Computed values

Crystal	Symmetry	Theory	Result
Cs2LiFeCl6	Fm-3m	r²SCAN+rVV10	computed least direct gap 1.55 eV
LaMg2I7	P21/m	HSE06+D3	computed least direct gap 2.82 eV; computed band gap with spin-orbit coupling 2.52 eV; density 5.11 g/cm³; energy above competing phases 23 meV/atom
KTlTe2	I4/mcm	hybrid DFT (HSE06)	computed least direct gap 0.96 eV
Cs2HgS2	Pbam	hybrid DFT (HSE06)	computed least direct gap 3.34 eV
SiAsH	Pnma	HSE06+D3	computed least direct gap 2.30 eV; density 3.55 g/cm³; energy above competing phases 29 meV/atom
Cd4P5I	I-4	hybrid DFT (HSE06)	computed least direct gap 2.02 eV
cesium sulfide (Cs2S)	P-3m1	hybrid DFT (HSE06)	computed least direct gap 3.22 eV
K2HfAs2O6	R-3m	r²SCANh	computed least direct gap 5.05 eV; computed band gap with spin-orbit coupling 4.63 eV; density 4.89 g/cm³
Sr5Ca4C9S3	P21	BEEF-vdW	computed least direct gap 1.22 eV
TlCu2I3	Cmcm	hybrid DFT (HSE06)	computed least direct gap 2.88 eV
Tl2Bi2TeSe3	R3m	hybrid DFT (HSE06)	computed least direct gap 0.64 eV
TlAsTe2	R-3m	HSE06+D3	computed least direct gap 0.52 eV; density 7.78 g/cm³; energy above competing phases 18 meV/atom
Sr3In2P4	Pnnm	hybrid DFT (HSE06)	computed least direct gap 1.33 eV
Lu2GeS4	C2/m	hybrid DFT (HSE06)	computed least direct gap 2.39 eV
In3AsSe3	Pmm2	hybrid DFT (HSE06)	computed least direct gap 1.01 eV
PbSnTe2	R-3m	r²SCAN+rVV10	computed least direct gap 0.54 eV
aluminum monosulfide (AlS)	P-3m1	hybrid DFT (HSE06)	computed least direct gap 3.09 eV
gold(I) chloride (AuCl)	P42/ncm	hybrid DFT (HSE06)	computed least direct gap 2.92 eV
ZnBeI4	I-4	hybrid DFT (HSE06)	computed least direct gap 4.34 eV
K3Al2As3	P21/m	r²SCAN+rVV10	computed least direct gap 1.82 eV
Cu2FeGaS4	I-4	hybrid DFT (HSE06)	computed least direct gap 1.57 eV
Ag4BrCl3	Pm-3m	hybrid DFT (HSE06)	computed least direct gap 4.29 eV; density 5.64 g/cm³; energy above competing phases 27 meV/atom
RbK2LuV2O8	P-3m1	hybrid DFT (HSE06)	computed least direct gap 5.11 eV
InAlS3	Cc	HSE06+D3	computed least direct gap 2.79 eV; density 3.44 g/cm³; energy above competing phases 66 meV/atom